First-principles data

* Li11Ta3O9F4 (Cm, no. 8): r²SCAN+rVV10 volume 9.1 Å³ per atom
* Ga2Se2S (Cc, no. 9): r²SCAN+rVV10 with independent particles and r²SCAN+rVV10's gap electronic permittivity by independent particles 7.01, spread of the onset of absorption between polarisations 0.33 eV
* Sr2Cd3O5 (R3m, no. 160), start: r²SCAN: derived from G0W0 from r²SCAN computed mismatch between the G0W0 gap and 2.3 eV 0.14 eV
* LaPtSi3 (I4mm, no. 107): r2SCAN computed band gap 0.00 eV
* β-SrSi2: r2SCAN share of sunlight that a flat surface absorbs 44 %, plasmonic quality −ε1/ε2 at 800 nm 0.46, reflectance at 800 nm 67 %, transmittance of daylight through a film 10 nm thick 42 %, contrast of the reflectance between polarisations at 800 nm 14 points
* TlNbTeO5 (Cc, no. 9): r²SCAN+rVV10 energy of formation -1.88 eV per atom
* NaPF6 (R-3, no. 148): r2SCAN computed band gap 8.65 eV
* K2AgP (Cmcm, no. 63): r²SCAN+rVV10 density 3.29 g/cm³, energy above competing phases -45 meV/atom, cohesive energy 2.58 eV/atom
* RbKGe2I6 (P1): r2SCAN density 4.06 g/cm³, energy above competing phases 2 meV/atom, cohesive energy 2.57 eV/atom
* Li2MgSb (F-43m, no. 216): r2SCAN (remark: the magnetic order is undecided) net moment 0.20 μB per atom
* L10 PdHg: r2SCAN energy of formation -0.23 eV per atom [experiment: formation enthalpy = -11.3 kcal/mol]
* SrCd5Zn2 (Immm): r²SCAN, from the optical spectrum plasma energy of the free electrons 5.86 eV
* TlBiF6 (R-3): r2SCAN volume 16.6 Å³ per atom
* K3TaTe2Se2 (Fmm2, no. 42): r²SCAN+rVV10 energy of formation -1.12 eV per atom
* AlPS4 (P-42c, no. 112): HSE06 computed band gap 3.78 eV
* iridarsenite (IrAs2) (P21/c, no. 14): r2SCAN electronic permittivity 18.21, lowest optical vibration 105 cm⁻¹, highest vibration at Γ, with the longitudinal shift 318 cm⁻¹, largest principal refractive index 4.42, mean Born charge of Ir -5.08 e
* InTeCl (Pnnm, no. 58): r²SCAN, of the electrons alone, at long wavelengths birefringence 0.460, refractive index 2.406
* BiSnSbO6 (P312, no. 149): r2SCAN energy of formation -1.60 eV per atom
* VTe4I (P-1, no. 2): r²SCAN+D4 holes' least distance to the next band, among the states near their edge 0.21 eV, hole mass in the lightest direction 0.44 mₑ, hole mass in the heaviest direction 1.84 mₑ, holes' distance to the next band at their edge 0.31 eV, ratio of the heaviest to the lightest electron mass within the layers 7.5, electron mass in the lightest direction within the layers 0.47 mₑ
* Li3Ge4Br11 (C2/m): HSE06 computed least direct gap 3.40 eV
* Sr2GeSiC6 (P-6m2, no. 187): r2SCAN width of the hyperbolic range of photon energy 0.71 eV, chroma C* 5, lightness L* 78, redness a* -4, yellowness b* 2, least plasma energy over polarisations 1.71 eV
* VCrSi4 (Cmmm, no. 65): r2SCAN highest vibration at Γ, without the longitudinal shift 448 cm⁻¹, lowest optical vibration 217 cm⁻¹, root-mean-square frequency of the vibrations 316 cm⁻¹
* Rb2AgCeCl6 (Fm-3m, no. 225): time-dependent LDA main peak of electron energy loss by TDDFT 24.8 eV
* MgHfCdB3 (P-3m1, no. 164): r2SCAN resistivity at 300 K of a square wire 8 nm wide in r2SCAN 20.8 μΩ cm